Zn substituting for Al at the Σ5 (310)[001] symmetric tilt grain boundary in CsCl-type RhAl (most stable site, one solute atom per 0.84 nm²) was studied in DFT (r2SCAN), where its shortest Zn-Al distance from the solute equals 2.50 Å, its shortest Zn-Rh distance from the solute equals 2.56 Å and its Voronoi volume of the Zn solute equals 14.4 Å³.